DFT results

Formula & Case & Functional & Remark & Result \\
\hline
ionization equilibrium [Si(C2H4NO2)(OH)3] + H2O ⇌ H⁺ + [Si(C2H4NO2)(OH)4]⁻ in water & ligand, in any protonation state: glycinate & LC-ωPBE-D3(BJ)/SMD//B3LYP-D4 with no outer waters and a literature proton hydration energy & the same calculation in ωB97M-V/SMD missed its lab check; the method's mean absolute error on like measurements is 4.1 log units & dissociation constant (pKa, 25 °C) 11.4 \\
V_O near the m-HfO2(001)/a-SiO2 interface & 2.5 Å into monoclinic HfO2 from interface 1, site bonded to 4 Hf & HSE06 & one site in one model; this method missed its lab check & Fermi-contact term A_iso for Hf-177, atom of highest spin density, q = -1 42.7 MHz \\